Computed values

monoclinic PdZrMoSe6 (Cm, #8), 2D form, 2 layers by HSE06+D3(BJ) → density of states within about 0.2 eV of the Fermi level 0.188 states/eV per atom
orthorhombic lead tetraborate (Pmn21, #31), In incorporated on the Pb sublattice (In_Pb), 1 in 4 by N12 (remark: doubtful) → net spin moment of the cell 0.333 μB, largest spin moment on one atom 0.138 μB
monoclinic CaZnF5 (C2/c, #15), Hg incorporated on the Zn sublattice (Hg_Zn), 1 in 4 by PBEsol → density of states within about 0.4 eV of the Fermi level 0.562 states/eV per atom
orthorhombic Ti5VGa6 (Immm, #71) by HSE06 (remark: doubtful: it includes the strain energy of another functional's geometry) → formation energy -0.51 eV per atom